Computed values

According to rev-vdW-DF2//r2SCAN+rVV10, an inhibitor layer of 1,2-ethanedithiol (bound by ethanedithiol → C2H5S2* + H*, opening a bond of the surface) on amorphous SiO₂ film surface with an areal OH density of 4.1/nm² (in-plane cell area 1.45 nm²) (remark: r2SCAN+rVV10 missed its lab check on layers' densities and losses; one patch of a glass that a learned potential made; sensitive to the site; the slab has a lower form; this layer may not form) has an incremental reaction energy per molecule from 0 to 0.7 molecules per nm² of -1.18 eV, an incremental reaction energy per molecule from 0.7 to 1.4 molecules per nm² of -0.07 eV, an incremental reaction energy per molecule from 1.4 to 2.1 molecules per nm² of -0.29 eV, an incremental reaction energy per molecule from 2.1 to 2.8 molecules per nm² of -0.24 eV, an incremental reaction energy per molecule from 2.8 to 3.4 molecules per nm² of -0.39 eV and an incremental reaction energy per molecule from 3.4 to 4.1 molecules per nm² of 0.16 eV. At the r2SCAN+rVV10 level, an aminated monoclinic HfO₂(001) slab (bridging NH₂: 3.8 nm⁻², bridging OH: 3.8 nm⁻²) with 0.9 HF nm⁻² adsorbed (1.05 nm² slab cell) (remark: a rebuilt layer, which a real surface needn't reach; the starting surface has a lower form) shows a mean net atomic charge (Bader) before modification, surface Hf that gains 1 added F neighbors of 2.68 e, a Q_Bader (mean, after modification) of surface Hf bonded to 1 added F of 2.73 e, a mean length of the intact back bonds to N, O before the modification (surface Hf bonded to 1 F of the added atoms) of 2.130 Å and a mean length of the intact back bonds to N, O after the modification (surface Hf bonded to 1 F of the added atoms) of 2.171 Å. At the DD-r2SCAN level, the (Cl(C)–V(C)) defect complex in 4H-SiC (hh configuration (hexagonal C site + hexagonal C site), total magnetic moment 0 μB for q = +1 and 1 μB for q = 0) (remark: the carrier changes its orbital on the way; such barriers missed their lab check, and real ones can be far lower) shows a non-radiative electron-capture barrier by Marcus theory, starting from charge state +1 of 0.01 eV and an Eb (Marcus), hole capture, q = 0 of 1.43 eV. According to RPBE on rescaled r2SCAN geometries, S trapped at a vacancy of Co in CoAl in Pm-3m (remark: not checked against measurements; run without spin, though r2SCAN would give the crystal moments; the small cell strains the interstitial, raising its energy) has a log₁₀ cv for 50% S trapping at 100 °C (cv in vacancies per host atom) of -41.3, a log₁₀ cv for 50% S trapping at 400 °C (cv in vacancies per host atom) of -23.1 and a log₁₀ cv for 50% S trapping at 800 °C (cv in vacancies per host atom) of -14.6.